trigonal AlSCl (P3m1), +1% uniaxial strain along [1-100]
functional: rVV10
min. optical phonon freq. at Γ (imag. as negative): 75.50 cm^-1

tetragonal ReRh2Al3 (P4/mmm)
functional: r2SCAN meta-GGA
average volume per atom: 13.5 A^3/atom

monoclinic In3AlSbPAs2 (Cm)
functional: LAK
remark: doubtful: it includes the strain energy of another functional's geometry
formation energy from the elements: -0.39 eV per atom

cubic Tl2VF6 (Fm-3m), +0.8% uniaxial strain along [111]
functional: SCAN+rVV10
net magnetization: 0.11 μ_B/atom

15R-SiC (R3m)
functional: HSE06 hybrid DFT
calculated Eg: 2.85 eV
measured: band gap = 3.0 eV (15R, indirect)

tetragonal HfZrSn2As2 (P4mm)
functional: HSE06 hybrid DFT
near-Fermi-level density of states (DOS, window half-width ≈ 0.2 eV): 0.383 states/eV per atom

monoclinic BiNbO4 (C2/c)
functional: r2SCAN meta-GGA
direction-averaged hole mass mh (harmonic mean): 0.753 m_e

monoclinic Ag3PdNi (P2/m), at 16 GPa
functional: r2SCAN meta-GGA
remark: doubtful; without LO-TO splitting
highest-frequency Γ mode without LO–TO splitting: 277 cm^-1

orthorhombic In2Al2PSb3 (Pmm2)
functional: r²SCAN+D4
formation energy from the elements: -0.27 eV per atom

NaGeAs (R3m)
functional: vdW-DF
remark: without LO-TO splitting
highest-frequency Γ mode without LO–TO splitting: 250 cm^-1

trigonal CoCu2Pd2 (P3m1), at 16 GPa
functional: r2SCAN meta-GGA
unit cell dimension a: 3.897 Å
lattice parameter c: 4.949 Å
density: 10.18 g cm⁻³
mean NN distance: 2.404 Å
mean distance d_avg of the 11 nearest atoms from the Pd site: 2.632 Å

cubic NaCdP (F-43m)
functional: LC-ωPBE
calculated Eg: 5.42 eV

rhombohedral Ga3BP4 (R3m), at 5 GPa
functional: r2SCAN meta-GGA
calculated smallest valence-to-conduction band gap at the same k-point: 1.116 eV

rhombohedral Mg2CdZn2Se5 (R3m), +1.5% biaxial strain in the (0001) plane
functional: MN12-L
calculated Eg: 1.51 eV

monoclinic CuAgN2C2O2 (C2/m)
functional: r²SCAN+D3(BJ)
remark: doubtful: the cell and its end members may not have kept one structure
mixing energy relative to AgNCO and CuNCO in the Cmcm structure: -8.845 meV atom⁻¹

TiSiC2 (R3m)
functional: HSE06 hybrid DFT
calculated Eg: 2.10 eV